* SiBr(a) → Br(a) + Si(a) dissociation step on the Mo(321) facet: RPBE//rev-vdW-DF2 (remark: not checked against measurements) reaction energy relative to isolated adsorbed species, without coadsorbate interactions -1.94 eV